With LDA, we obtain for tetragonal potassium barium indium phosphide (KBaInP2) (space group P-4m2, #115) a formation energy of -0.34 eV per atom.

With LDA, we obtain for AuAlBr4 (space group R-3m) a formation energy of -0.72 eV per atom.

Calculations on trigonal NbCr2CN2 (space group P3m1, #156) with GGA-PBEsol (remark: doubtful: it includes the strain energy of another functional's geometry) yield a formation energy of -0.57 eV per atom.

With GGA-PBE, we obtain for rhombohedral ordered Hf0.4Zr0.6O2 (space group R-3m, #166) a formation energy of -3.42 eV per atom.

With PET-OMat-S (machine-learned potential), we obtain for orthorhombic AlInGa2P3As (space group Imm2, #44) a formation energy of -0.38 eV per atom.

With SevenNet-l3i5 (machine-learned potential), we obtain for trigonal magnesium mercury zinc sulfide (MgHgZn2S4) (space group P3m1, #156) (ordered, space group P3m1, 10% unlike pairs) a formation energy of -0.77 eV per atom.

With PET-OMAD-S (machine-learned potential), we obtain for orthorhombic Rb6Cl5Br (space group Cmmm, #65) a formation energy of -1.92 eV per atom.

Calculations on tetragonal barium gold selenide (BaAu2Se2) (space group I4/mmm, #139) with r²SCAN yield a formation energy of -0.76 eV per atom.

Calculations on orthorhombic intermetallic CoPt2Ni (space group Pmmm, #47) with GGA-PBEsol (remark: doubtful: it includes the strain energy of another functional's geometry) yield a formation energy of -0.06 eV per atom.

With GGA-PBE, we obtain for TiAlSc2O6 (space group R32) a formation energy of -3.00 eV per atom.

With PBE+rVV10L, we obtain for tetragonal ZnGeAs2 (space group P-4m2, #115) a formation energy of -0.11 eV per atom. When ZnGeAs2 (I-42d) is measured, the formation enthalpy is -73.2 kJ/mol.

Calculations on tetragonal intermetallic Sc2Ni2In (space group P4/mbm, #127) with GGA-PBE yield a formation energy of -0.53 eV per atom.

With WC, we obtain for orthorhombic ordered Cd0.25Zn0.75O (space group Amm2, #38) a formation energy of -1.44 eV per atom.

Calculations on cubic copper cobalt aluminum selenide (CuCo4AlSe8) (space group F-43m, #216) with GGA-PBEsol yield a formation energy of -0.40 eV per atom.

Calculations on Nb2AlC MAX phase (space group P63/mmc, #194) with PET-OMAD-S (machine-learned potential) yield a formation energy of -0.58 eV per atom.

Calculations on trigonal indium scandium aluminum nitride (In3ScAl2N6) (space group P31m, #157) with LDA yield a formation energy of -0.96 eV per atom.